DFT results

compound & symmetry & case & measured & functional & remark & result \\
\hline
Sr2CuO2Br & R-3m & - & - & DD-PBE0 & - & calculated bandgap energy 5.02 eV \\
PbMgSr₂Te₄ & P2/m, no. 10 & - & - & evGW@r²SCAN & - & calculated bandgap energy 2.91 eV \\
Fe2Co3Ge & P-3m1 & -3% uniaxial strain along [0001] & - & r²SCAN+rVV10 & - & density of states within about 0.2 eV of the Fermi energy 0.264 states/eV per atom; spin polarisation in the vicinity of the Fermi level 10.26 %; highest spin moment of any atom 3.123 μ_B; E_strained − E_unstrained 12.86 meV/atom; σ (uniaxial, tension positive) -12.30 GPa \\
K2NiF4-type Ca2SiO4 & I4/mmm & +3% shear strain between [001] and [100] & unstrained Ca2SiO4 (β (larnite), P21/c): refractive index = 1.715 (at 589 nm) & HSE06+BSE & - & n_BSE(589 nm) 1.966 \\
Ga₂Cu₂SO₃ & Cm, no. 8 & on the lattice of Cu2In2SO3 & - & GGA-PBEsol & - & calculated direct band gap 0.517 eV \\
Sc₃Sb₂ & R3̄m, no. 166 & - & - & r²SCAN+rVV10 & - & density of states within about 0.2 eV of the Fermi energy 0.917 states/eV per atom \\
GeSnS2Te2 & P3m1 & - & - & rVV10 & - & lowest zone-center optical phonon frequency (negative if imaginary) 20.54 cm^-1 \\
CsCl-type AlCo & - & - & - & EAM (force field) & - & average volume per atom 13.1 Å^3/atom \\
Ge₅SiN₈ & F4̄3m, no. 216 & -0.75% biaxial strain in the (111) plane & - & PET-OMat-S (machine-learned potential) & - & isotropic average of the lattice thermal conductivity tensor at 300 K 39.27 W/m·K; κL (⊥ c, 300 K) 38.72 W/m·K; phonon thermal conductivity along the c-axis at 300 K 40.37 W/m·K; Tr(κL)/3 at 300 K with zero isotopic mass variance 41.59 W/m·K \\
Zn₂AgBO₄ & I4̄2m, no. 121 & - & - & WC & - & average volume per atom 10.3 Å^3/atom \\
Mg5NiO6 & C2/m & - & - & PBEsol+SOC & - & calculated bandgap energy 1.42 eV \\
Zn₄NaAs₃ & R3̄m, no. 166 & - & - & r2SCAN meta-GGA & - & E_form -0.36 eV/atom \\
Mg3Zn2CdCl6 & C2/m & - & - & HSE03 & doubtful: it includes the strain energy of another functional's geometry & mixing enthalpy with respect to R3̄m MgCdCl₂ and R3̄m MgZnCl₂ -2.092 meV/atom \\
Al₃Ru₄Nb & Pmmm, no. 47 & - & - & SCAN & - & average volume per atom 13.8 Å^3/atom \\
Ga₂Cu₂O₅ & R3m, no. 160 & - & - & SevenNet-l3i5 (machine-learned potential) & - & E_form -1.13 eV/atom \\
CsLi2TeBr & I4mm & - & - & r2SCAN meta-GGA & - & average volume per atom 31.1 Å^3/atom \\